Simulation summary

At the GGA-PBEsol level, rhombohedral Cu3S2 (R-3m) shows a density of 5.60 g/cm³, an energy above competing phases of 32 meV/atom and a states at Fermi level of 0.54 per eV per atom.

According to HSE, KNaGa2O4 (P2221) has a volume of 14.2 Å³/atom.

At the r²SCAN level, the tetragonal CdZnTe2(210) surface (P-4m2) shows a surface energy of 0.37 J/m2.

At the r²SCAN level, orthorhombic Cu2W4O11Te2 (Immm) shows a volume of 16.1 Å³/atom.

At the the study of a defect (r²SCAN+rVV10, against HSE06's band edges) level, interstitial hydrogen (H(i)) in rhombohedral HgSi2O4 (R-3m) shows a defect's formation energy in mid-gap, under the growth that favours it of 1.51 eV.

At the r²SCAN level, rhombohedral RbKSi4O9 (R3) shows a density of 2.42 g/cm³, an energy above competing phases of 32 meV/atom and a cohesive energy of 5.86 eV/atom.

According to r²SCAN, the orthorhombic AcRu2Ge2(101) surface (Fddd) has a surface energy of 1.27 J/m2.

At the HSE level, Ca5Zn7Mo6O30 (P1) shows a calculated least direct gap of 2.96 eV and a calculated band gap with spin-orbit coupling of 2.96 eV.

At the r²SCAN level, the monoclinic Li3In17N18(100) surface (Pm) shows a surface energy of 1.31 J/m2.

At the DFT-LDA level, the tetragonal Sc5Pd4Pt5ZnSn4(110) surface (I-4) shows a surface energy of 1.49 J/m2.

At the r²SCAN level, tetragonal Ta19Nb4TlBi (P4mm) shows a density of 14.76 g/cm³, an energy above competing phases of 43 meV/atom, a cohesive energy of 7.23 eV/atom and a states at Fermi level of 1.15 per eV per atom.

According to r²SCAN, Sc2RuAl3 (P63/mmc) has a mean energy of a set of vacancies of 2.17 eV.

According to r²SCAN, tetragonal W10Ge10Si9 (P-4) has a density of 10.57 g/cm³, an energy above competing phases of 80 meV/atom, a cohesive energy of 5.60 eV/atom and a states at Fermi level of 0.29 per eV per atom.

At the r²SCAN+U level, a neutral O vacancy in Li4Co5Ge3O16 (P2) shows a change of the net moment by a vacancy of 0.00 μB.

At the HSE level, HfMo3O8 (P3m1) shows a net magnetic moment of 0.00 μB/atom.

At the r²SCAN level, rhombohedral Nb2Fe3Al3 (R-3m) shows a net magnetic moment of 0.00 μB/atom.

According to r²SCAN+rVV10, against HSE06's band edges, interstitial hydrogen (H(i)) in monoclinic HgBe2Te3 (Cc) has a defect's deepest level, from the nearer band edge of 0.73 eV, a defect's donor level, below the conduction-band bottom of 1.39 eV, a defect's acceptor level, above the valence-band top of 0.73 eV and a formation energy of interstitial H⁺ at the valence-band top of 1.25 eV.

At the r²SCAN level, rynersonite (calcium metatantalate) shows a formation energy of -3.29 eV/atom.

According to r²SCAN, orthorhombic Mg2CdZnS4 (Pmn2_1) has a formation energy of -1.27 eV/atom.

According to r²SCAN, CsCl-type iron monosilicide has a volume of 10.1 Å³/atom.

At the r²SCAN level, TaCoB2 (Pnma) shows a bulk modulus of 314 GPa.

At the HSE level, monoclinic K2MgSnO4 (Pc) shows a calculated least direct gap of 4.36 eV, a calculated band gap with spin-orbit coupling of 4.36 eV, a density of 3.37 g/cm³ and an energy above competing phases of 30 meV/atom.

According to r²SCAN, Ir4Cu2Ga9 (P31m) has a volume of 15.6 Å³/atom.

According to r²SCAN, Zr4W3Re5 (R-3m) has a volume of 17.8 Å³/atom.